[1$\bar{1}$0] Σ3 asymmetric tilt GB of face-centered cubic Ir, boundary plane (552)/(112)
functional: r²SCAN
shortest iridium-iridium distance: 2.61 angstrom